According to MACE-MPA-0 (machine-learned potential), KPb [P4/mmm] (remark: doubtful: the cell and its end members may not have kept one structure) has a mixing energy relative to K and Pb in the Fm-3m structure of -33.46 meV per atom.